{"formula": "InN (P63mc) with O on 2.78% of the N sites (8.9×10²⁰ cm⁻³)", "case": "periodic array of neutral dopants, at the undoped r2SCAN lattice, no spin-orbit coupling", "xc": "HSE06 on r2SCAN geometries", "remark": "this method missed its lab check", "electron optical mass parallel to c for the rigid-band host at equal carrier concentration [m_0]": 0.361, "optical effective mass perpendicular to the c axis (undoped host, rigid bands, same electron concentration) [m_0]": 0.396}
{"formula": "CdSe:Ga (wurtzite, P63mc) with Ga_Cd on 6.25% of the Cd sublattice, 1.1×10²¹ cm⁻³", "case": "periodically repeated neutral impurity, at the pure host's r2SCAN+rVV10 lattice constants, SOC not included", "xc": "LAK on r2SCAN geometries", "remark": "the same calculation in HSE06 missed its lab check", "electron optical mass parallel to c for the rigid-band host at equal carrier concentration [m_0]": 0.451, "optical effective mass perpendicular to the c axis (undoped host, rigid bands, same electron concentration) [m_0]": 0.482}
{"formula": "InGaZnO4 (R3m) with [W_Zn] = 4.9×10²⁰ cm⁻³ (4% of all Zn sites)", "case": "Ga–Zn layer-segregated crystal, periodically repeated neutral dopant, fixed undoped r2SCAN cell, 3m-symmetric site, no spin–orbit coupling", "xc": "TASK on r2SCAN geometries", "remark": "the same calculation in HSE06 missed its lab check", "electron optical mass parallel to c for the rigid-band host at equal carrier concentration [m_0]": 0.444, "optical effective mass perpendicular to the c axis (undoped host, rigid bands, same electron concentration) [m_0]": 0.415}
{"formula": "heavily S-doped GaAlAs2 (P-4m2) with 3.12% substitution on the As sublattice (6.8×10²⁰ cm⁻³)", "case": "ordered alloy supercell, periodic charge-neutral doping, pristine r2SCAN lattice constants, SOC not included", "xc": "r2SCAN meta-GGA", "remark": "the same calculation in HSE06 missed its lab check", "electron optical mass parallel to c for the rigid-band host at equal carrier concentration [m_0]": 0.387, "optical effective mass perpendicular to the c axis (undoped host, rigid bands, same electron concentration) [m_0]": 0.306}
{"formula": "α-Ga2O3 (R-3c) with Sn on 3.12% of the Ga sites (1.3×10²¹ cm⁻³)", "case": "periodic array of neutral dopants, at the undoped r2SCAN lattice, no spin-orbit coupling", "xc": "TASK on r2SCAN geometries", "remark": "the same calculation in HSE06 missed its lab check", "electron optical mass parallel to c for the rigid-band host at equal carrier concentration [m_0]": 0.465, "optical effective mass perpendicular to the c axis (undoped host, rigid bands, same electron concentration) [m_0]": 0.438}
{"formula": "InAlP2 (P-4m2) with 6.25% Si substitution for P (1.4×10²¹ cm⁻³)", "case": "ordered alloy supercell, periodic charge-neutral doping, pristine r2SCAN lattice constants, SOC not included", "xc": "r2SCAN meta-GGA", "remark": "the same calculation in HSE06 missed its lab check", "optical effective mass along c of the undoped host in the rigid-band approximation at the same hole concentration [m_0]": 0.723, "conductivity effective mass perpendicular to c for the undoped host with rigid bands at the same hole concentration [m_0]": 0.680}